DFT results

According to hybrid DFT (HSE06), the (010) surface of WPt5 (Cmmm) (11.7 Å film) (remark: doubtful: it includes the strain energy of another functional's geometry) has a surface formation energy of 1.74 J/m2.
At the HSEsol level, the (11-20) facet of titanium niobium carbide TiNb3C3 (R3m) (4.6 Å thin film) shows a calculated E_gap of 0.00 eV.